{"compound": "wurtzite-structure GaN containing 8.33 at.% lithium and 16.7 at.% titanium relative to total cations", "system": "fully relaxed, single Ga36Ti8Li4N48 SQS", "method": "r²SCAN", "remark": "not checked against measurements", "thickness-extensional coupling factor squared, k_t² [%]": 2.8}